| Formula | Case | Method | Remark | Change in ideal tensile strength (ITS) with respect to the undoped grain boundary [%] |
|---|---|---|---|---|
| interstitially dissolved C at the Σ5 (210)[001] symmetric tilt GB of fcc Cu | uniaxial tensile strain along the GB normal at 0 K with fixed transverse dimensions, one carbon atom per 0.14 nm² of GB, bicrystal of 30 sites, 3.6 Å wide at its narrowest, 12 Å between GBs | PBEsol | not checked against measurements; too small to tell from the scatter between runs | 7.5 |